PBE0-D3(BJ) gives the gas-phase reaction GeI2 → GeI + I a Ge-I bond distance to the departing ligand in the reactant complex of 2.554 Å, a summed Wiberg-Mayer bond order to the departing ligand of 1.19, a compliance-based force constant of the bond that breaks of 145 N/m, a QTAIM charge of the leaving ligand in the reactant of -0.39 e and a bond snapping energy (electronic, unrelaxed fragments) of 302 kJ/mol.